{"formula": "tetragonal MnNi2AgN", "sg": "P4/mmm, tetragonal", "xc": "r²SCAN", "largest spin moment within a sphere [μB]": 3.23}